formula, space group, functional, remark, excess enthalpy over a mechanical mixture of Fm-3m AlTe and Fm-3m AlSe [meV/atom]
Al6 Se5 Te1, "C2/m, #12", r2SCAN+rVV10, doubtful: it includes the strain energy of another functional's geometry, 9.367
Al3 Se1 Te2, "C2/m, #12", DFT-PBEsol, doubtful: the cell and its end members may not have kept one structure, 14.13